First-principles data

compound; symmetry; system; method; remark; ²⁹Si a_iso [MHz]; anisotropic ²⁹Si hyperfine constant b (A∥ = a + 2b) [MHz]
sinoite (Si2N2O); -; substitutional vanadium on the Si site, charge -2, spin 3/2, about C1 symmetry, nucleus: Si with 1 O at 1.65 Å and 3 N at 1.65 to 1.76 Å, 2.99 Å from the atom with the most spin; r2SCAN on HSE06 geometries; the isotropic part lacks core polarization; -9.20; -0.29
4H-SiC; P63mc; Cl on C's site next to interstitial N, 4H polytype, charge -1, spin 1/2, on the hexagonal site of C, about Cs symmetry, nucleus: Si with 4 C at 1.84 to 1.90 Å and 1 Si at 2.51 Å, 2.51 Å from the atom with the most spin, mean of 2 alike; PBEsol on HSE06 geometries; "rough, as it's sensitive to the k-mesh; the isotropic part lacks core polarization"; -30.9; -1.37
diamond cubic Si; Fd-3m; Se on Si's site next to Zn on Si's site, charge +1, spin 1/2, about Cs symmetry, nucleus: Si with 1 Zn at 2.33 Å and 3 Si at 2.33 to 2.34 Å, 4.0 Å from the atom with the most spin; PBEsol on HSE06 geometries; "probably depends on the cell's size; rough, as it's sensitive to the k-mesh; the isotropic part lacks core polarization"; 5.09; -1.30
alpha-quartz SiO2; -; defect pair of substitutional Zr on the Si site and a Cu interstitial defect, charge +2, spin 1/2, about C1 symmetry, nucleus: Si with 4 O at 1.59 to 1.66 Å, 2.82 Å from the atom with the most spin; PBEsol on HSE06 geometries; the isotropic part lacks core polarization; 4.09; -0.57
zinc-blende SiGe; F-43m; Zn on Si's site, an ordered alloy, charge -1, spin 1/2, about Cs symmetry, nucleus: Si with 4 Ge at 2.40 Å, 6.02 Å from the atom with the most spin, mean of 2 alike; PBEsol on HSE06 geometries; "probably depends on the cell's size; the isotropic part lacks core polarization"; -4.08; -1.55
zircon-type HfSiO4; -; defect pair of Si on the Hf site and a Hf vacancy, charge -1, spin 1/2, about C1 symmetry, nucleus: Si with 4 O at 1.62 to 1.63 Å, 3.49 Å from the atom with the most spin; HSE06; the isotropic part lacks core polarization; 0.87; -0.36
beta-Si3N4; P63/m; C on Si's site next to Ge on Si's site, charge -1, spin 1/2, about C1 symmetry, nucleus: Si with 4 N at 1.72 to 1.74 Å, 2.49 Å from the atom with the most spin; DD-PBE0 on HSE06 geometries; the isotropic part lacks core polarization; -60.2; -3.39